Crystal; Symmetry; Case; Method; Remark; Result
V(110)/baddeleyite-structured HfO₂(001) stack; -; -; r²SCAN+rVV10 with HSE06 band edges; -; electron injection barrier 1.48 eV
Cmcm CaSO₄(100)/P4₂/mnm SnO₂(110) heterostructure; -; -; r²SCAN+rVV10 with HSE06 band edges; -; "barrier height for holes going from CaSO₄ to SnO₂ -0.358 eV; barrier height for electrons going from SnO₂ to CaSO₄ 5.01 eV"
P3̄m1 SrZn₂P₂(0001) with a Pca2₁ HfO₂(100) overlayer; -; -; r²SCAN+rVV10; -; "interface separation energy 0.699 J/m^2; minimum distance across the interface d_min 2.03 Å; interfacial dipole -0.584 eV"
monolayer MoSe2 on TiN(100); -; -; r²SCAN+rVV10 with HSE06 band edges; this method failed a lab check: a barrier's change between two contacts, against spectra; "electron injection barrier 0.214 eV; hole injection barrier 1.59 eV"
Fm3̄m LiF(100)/Pa3̄ MgSe₂(100) heterostructure; -; -; r²SCAN+rVV10 with HSE06 band edges; -; "barrier height for holes going from LiF to MgSe₂ -5.19 eV; barrier height for electrons going from MgSe₂ to LiF 4.00 eV"
bilayer Zr5P2Se4; -; -; r²SCAN+rVV10; -; "out-of-plane interlayer force constant per unit area 55.2 GPa/nm; tangential stiffness 16.7 GPa/nm; van der Waals gap (nucleus to nucleus) 3.01 Å"
C₂Ta₂Zr; R3̄m; (011̄5) surface; DFT-r2SCAN; -; work function φ 4.08 eV
Pm3̄m SrZrO₃(110) with a Pn3̄m Cu₂O(110) overlayer; -; -; r²SCAN+rVV10; -; "interface separation energy 1.84 J/m^2; minimum distance across the interface d_min 1.80 Å; interfacial dipole 0.0179 eV"
P6₃mc AlN(0001)A with a P6₃/mmc Tm(0001) overlayer; -; -; r²SCAN+rVV10; this method failed a lab check: work of separation; interface separation energy 3.60 J/m^2
Fm-3m NaCl(100) on P-3m1 AgScSe2(10-10); -; -; r²SCAN+rVV10; -; "interface separation energy 0.347 J/m^2; minimum distance across the interface d_min 2.51 Å; interfacial dipole -1.87 eV"
P6₃/mmc Tm(0001) with a P6₃/mmc Mg(0001) overlayer; -; -; r²SCAN+rVV10; -; "interface separation energy 1.94 J/m^2; minimum distance across the interface d_min 3.10 Å; contact potential difference Φ(Mg) − Φ(Tm) 0.460 eV"
R3̄m BaTiF₆(011̄2)/F4̄3m InP(110) heterostructure; -; -; r²SCAN+rVV10 with HSE06 band edges; -; "barrier height for holes going from BaTiF₆ to InP -5.34 eV; barrier height for electrons going from InP to BaTiF₆ -0.0867 eV"
Fm3̄m NaBr(100)/Fm3̄m PbS(100) heterostructure; -; -; r²SCAN+rVV10 with HSE06 band edges; -; "barrier height for holes going from NaBr to PbS -2.67 eV; barrier height for electrons going from PbS to NaBr 2.23 eV"
Mo on top of InGaP₂(001); -; -; r²SCAN with HSE06 band edges; "this method failed a lab check: a barrier's change between two contacts on one III–V crystal; this method failed a lab check: a barrier's change between two nitrides or other such compounds on Si or Ge"; "electron injection barrier 0.989 eV; hole injection barrier 0.744 eV"
W(110)/Nb₂C(011̄1) stack; -; -; r²SCAN+rVV10; -; "work of interfacial separation per unit area 4.87 J/m^2; effective work of adhesion min(W_sep, 2γ_metal) 4.87 J/m^2; Young–Dupré contact angle 75.8 deg; interlayer distance at the interface 1.84 Å"
Hf₁₀NiSb₄Sn; I422; (1 1 0) surface, non-spin-polarized; DFT-r2SCAN; -; γ_surf 1.51 J/m^2
In₂MgN₄Sn; Pmn2₁; -; DFT-HSE06; -; calculated electronic band gap 1.51 eV
P4/nmm BaHI(001) with a Fm3̄m KBr(100) overlayer, fit 2; -; -; r²SCAN+rVV10; -; "interface separation energy 0.145 J/m^2; minimum distance across the interface d_min 3.79 Å; interfacial dipole -0.250 eV"
Ta(110) on Sr-ended SrZrO3(101) (orthorhombic perovskite structure); -; -; r²SCAN+rVV10; -; interlayer distance at the interface 2.42 Å
P6₃mc AlN(112̄0) with an I4/mcm CuAl₂(110) overlayer, fit 2; -; -; r²SCAN+rVV10; this method failed a lab check: work of separation; interface separation energy 1.93 J/m^2
P63mc AlN(11-20) on Pnnm FeSe2(010); -; -; r²SCAN+rVV10; -; "interface separation energy 0.524 J/m^2; minimum distance across the interface d_min 2.49 Å; interfacial dipole -0.233 eV"
I4₁/amd TaBO₄(100) with a P6₃mc InN(112̄0) overlayer; -; -; r²SCAN+rVV10; -; "interface separation energy 1.12 J/m^2; minimum distance across the interface d_min 2.09 Å; interfacial dipole -0.879 eV"
R3̄ BaSnF₆(112̄0) with a R3̄m SrSn₂As₂(0001) overlayer; -; -; r²SCAN+rVV10; this method failed a lab check: work of separation; interface separation energy 0.207 J/m^2
Ti5Ge3 on ZnSe(001); -; -; DFT-r2SCAN; -; interfacial energy γ 0.360 J/m^2